Calculated properties

formula  space group  theory  result
KCrTe2  R-3m  hybrid DFT (HSE06)  computed minimum direct energy gap 1.51 eV
Al4Co8Fe3Zr  I4/mmm, #139  DFT (r2SCAN)  formation energy -0.38 eV per atom
FeNiZr2  Pmma, #51  DFT (r2SCAN)  average volume per atom 17.0 Å³/atom
PtRh2Se5  P-1, #2  r2SCAN+rVV10  formation energy -0.47 eV per atom